Computed values

the reaction NbF5* + Si* → NbF4* + SiF* on Si-terminated NbSi2(10-12) / r2SCAN+rVV10//rev-vdW-DF2 (remark: the same calculation in rev-vdW-DF2 missed its lab check) / transition-state energy relative to the separately adsorbed reactants 0.82 eV
the reaction Mo(PhEt)* + O* → Mo* + cyclo[C(CH2CH3)CHCH(O)CHCHCH]* on Mo(111), PhEt: ethylbenzene / rev-vdW-DF2 (remark: this method missed its lab check; the saddle is only one stage's, and another may be higher; DFT didn't follow the whole path; an earlier saddle may be higher) / transition-state energy relative to the separately adsorbed reactants 2.43 eV
reaction CH$_{2}$CHCH$_{2}$* + O* → CH$_{2}$CCH$_{2}$* + OH* on the Ru(0001) surface / RPBE//rev-vdW-DF2 / transition-state energy relative to the separately adsorbed reactants 1.45 eV
the reaction Al(CH3CH(CH2)CH3)3Cl* + ScCl2* → Al(CH3CH(CH2)CH3)2Cl* + Sc(CH3CH(CH2)CH3)Cl2* on Al/Sc-terminated Al3Sc(111) / rev-vdW-DF2 (remark: this method missed its lab check; the saddle is only one stage's, and another may be higher; DFT didn't follow the whole path) / transition-state energy relative to the separately adsorbed reactants 0.36 eV
surface reaction HCl* + O* → OH* + Cl* on the Co/Si-terminated CoSi$_{2}$(110) surface / RPBE//rev-vdW-DF2 (remark: a lower minimum lies just before the saddle; the top lies below the separated reactants or products) / transition-state energy relative to the separately adsorbed reactants -0.07 eV
surface step NH$_{3}$* + I* → NH$_{2}$* + HI* on the Al/Ir-terminated (110) face of IrAl / rev-vdW-DF2 (remark: this method missed its lab check) / transition-state energy relative to the separately adsorbed reactants 1.72 eV
reaction H2O* + Cl* → HCl* + OH* on Mo/Si-terminated tetragonal MoSi2(110) / r2SCAN+rVV10//rev-vdW-DF2 (remark: the same calculation in rev-vdW-DF2 missed its lab check) / transition-state energy relative to the separately adsorbed reactants 0.93 eV
the reaction AlH(CH3)2Cl* + RhCl2* → AlH(CH3)Cl* + Rh(CH3)Cl2* on Al/Rh-terminated RhAl(110) / optB88-vdW//rev-vdW-DF2 (remark: the same calculation in rev-vdW-DF2 missed its lab check; a bond is so stretched that an adsorbate may be little more than its pieces; the barrier may be far too high, as the path may not begin at the reactant's lowest pose) / transition-state energy relative to the separately adsorbed reactants 1.08 eV
reaction CHCHCH$_{2}$O* + O* → CCHCH$_{2}$O* + OH* on the Co(0001) surface / RPBE//rev-vdW-DF2 / transition-state energy relative to the separately adsorbed reactants 0.99 eV
reaction CH$_{2}$NCH$_{2}$* + O* → CH$_{2}$NCH* + OH* on the Cu(111) surface / rev-vdW-DF2 (remark: this method missed its lab check) / transition-state energy relative to the separately adsorbed reactants 0.98 eV
TiI$_{2}$* + H* → TiI* + HI* on γ-TiAl(110) (Al termination) / r2SCAN+rVV10//rev-vdW-DF2 (remark: the same calculation in rev-vdW-DF2 missed its lab check; the energy of spin polarization is rev-vdW-DF2's; only an estimate, as no saddle converged; the slab's lower magnetic state isn't used; the top lies below the separated reactants or products) / transition-state energy relative to the separately adsorbed reactants 2.59 eV
reaction of adsorbed H$_{2}$O with adsorbed Cl to form adsorbed HCl and adsorbed OH on the (110) surface of CsCl-structured RuSi terminated by both Ru and Si / RPBE//rev-vdW-DF2 (remark: the top lies below the separated reactants or products) / transition-state energy relative to the separately adsorbed reactants 0.30 eV
reaction Rh(cod)(Cp)* + O* → Rh(cyclo[CH2CH2CHCHCH2CHCHCH])(Cp)* + OH* on Rh(111), cod: 1,5-cyclooctadiene / rev-vdW-DF2 (remark: this method missed its lab check; DFT didn't follow the whole path) / transition-state energy relative to the separately adsorbed reactants 1.38 eV
reaction Ir(acac)(CO)2* + H* → Ir(CO)2* + Hacac* on Ir(111), Hacac: acetylacetone (enol), acac: acetylacetonate / rev-vdW-DF2 (remark: this method missed its lab check; the saddle is only one stage's, and another may be higher; DFT didn't follow the whole path; the saddle is mainly another motion than the bond's breaking) / transition-state energy relative to the separately adsorbed reactants 1.66 eV
reaction TiCpCl3* + H* → TiCl3* + CpH* on Si-terminated C49-TiSi2(021) (axes a < c < b) / optB88-vdW//rev-vdW-DF2 (remark: the same calculation in rev-vdW-DF2 missed its lab check; only an estimate, as no saddle converged) / transition-state energy relative to the separately adsorbed reactants 1.41 eV
reaction Pt(acac)* + H* → Pt* + Hacac* on Si-terminated PtSi(011) (axes b < a < c), Hacac: acetylacetone (enol), acac: acetylacetonate / optB88-vdW//rev-vdW-DF2 (remark: the same calculation in rev-vdW-DF2 missed its lab check; the barrier may be far too high, as the path may not begin at the reactant's lowest pose) / transition-state energy relative to the separately adsorbed reactants 2.02 eV
reaction RuO$_{3}$(OH)* + H* → RuO$_{3}$* + H$_{2}$O* on Al-terminated RuAl(100) / RPBE//rev-vdW-DF2 (remark: a much lower path may exist; probably too high; only an estimate, as no saddle converged) / transition-state energy relative to the separately adsorbed reactants 2.38 eV
reaction Ti(N(CH3)2)CpN* + H* → TiCpN* + HN(CH3)2* on N/Ti-terminated TiN(100) / optB88-vdW//rev-vdW-DF2 (remark: the same calculation in rev-vdW-DF2 missed its lab check; the saddle is only one stage's, and another may be higher; DFT didn't follow the whole path) / transition-state energy relative to the separately adsorbed reactants 1.47 eV
reaction TiBr$_{4}$* + H* → TiBr$_{3}$* + HBr* on Al-terminated Al$_{3}$Ti(110) / RPBE//rev-vdW-DF2 (remark: the program warned about an electronic state; only an estimate, as no saddle converged) / transition-state energy relative to the separately adsorbed reactants 1.40 eV
the reaction Hf(N(CH3)2)2N* + H* → Hf(N(CH3)2)N* + HN(CH3)2* on Hf/N-terminated HfN(100) / RPBE//rev-vdW-DF2 (remark: the program warned about an electronic state; the saddle is only one stage's, and another may be higher; a much lower path may exist; DFT didn't follow the whole path) / transition-state energy relative to the separately adsorbed reactants 2.56 eV